{"formula": "an O vacancy near the interface of amorphous Al2O3 on ZnO(11-20)", "case": "0.8 Å into the amorphous Al2O3 from interface 2, at a site bonded to 2 Al + 1 Zn", "xc": "TASK", "remark": "one site in one model; shallow levels aren't counted; includes a wider rearrangement of the stack; a lower structure may be missing", "stable charge with the Fermi level at the VBM of ZnO [e]": 2, "stable charge with the Fermi level at the CBM of ZnO [e]": 0.00}